DFT results

## Ac2AgUS6 in R3
r2SCAN+rVV10 results
average electron effective mass: 4.00 mₑ

## BaPbOsO6 in P312
r2SCAN results
average electron effective mass: 2.80 mₑ

## Cs2H2Te in C2/c
r2SCAN+rVV10 results
average electron effective mass: 0.60 mₑ

## C7H11NO5 in P-1
r2SCAN+rVV10 results
average electron effective mass: 8.50 mₑ